Computed values

With PBE, we obtain for BaLa3O4N (Cmc21, no. 36) a net moment of 0.0 μB/atom.